Computed values

Crystal, Space group, Functional, Remark, Result
CdGeN2 (cadmium germanium nitride), I-42d, r2SCAN, signs depend on the cell's orientation, linear electro-optic coefficient r63 -0.04 pm/V
CuAlSeS, Cc, r2SCAN, signs depend on the cell's orientation, linear electro-optic coefficient r31 0.25 pm/V; linear electro-optic coefficient r21 0.18 pm/V; linear electro-optic coefficient r11 0.02 pm/V; linear electro-optic coefficient r33 0.02 pm/V
Cu2MgSiS4, Pmn21, r2SCAN, signs depend on the cell's orientation, linear electro-optic coefficient r42 0.12 pm/V; linear electro-optic coefficient r51 -0.01 pm/V
KLiSi2O5, P21, r2SCAN, signs depend on the cell's orientation, linear electro-optic coefficient r22 -0.30 pm/V
CaAl2SiN4, Pmn21, r2SCAN, signs depend on the cell's orientation, linear electro-optic coefficient r23 0.38 pm/V; linear electro-optic coefficient r42 0.30 pm/V; linear electro-optic coefficient r33 -0.13 pm/V; linear electro-optic coefficient r51 -0.08 pm/V; linear electro-optic coefficient r13 -0.07 pm/V
CaAlSiN3 (CASN), P21, r2SCAN, signs depend on the cell's orientation, linear electro-optic coefficient r32 -0.14 pm/V
Cu2SiS3, Cmc21, r2SCAN, signs depend on the cell's orientation, linear electro-optic coefficient r23 0.07 pm/V
cubic aluminum phosphide, -, r2SCAN, signs depend on the cell's orientation, linear electro-optic coefficient r41 -0.80 pm/V
MgBeSe2, Cm, r2SCAN, signs depend on the cell's orientation, linear electro-optic coefficient r11 0.27 pm/V; linear electro-optic coefficient r13 -0.11 pm/V
MgBe2Se3, Cc, r2SCAN, signs depend on the cell's orientation, linear electro-optic coefficient r11 0.25 pm/V; linear electro-optic coefficient r62 -0.16 pm/V; linear electro-optic coefficient r42 0.09 pm/V; linear electro-optic coefficient r51 0.08 pm/V
GaAl3N4, P-43m, r2SCAN, signs depend on the cell's orientation, linear electro-optic coefficient r41 0.48 pm/V
Mg2TeS, R3m, r²SCAN and r²SCAN+rVV10, signs depend on the cell's orientation, linear electro-optic coefficient r22 0.16 pm/V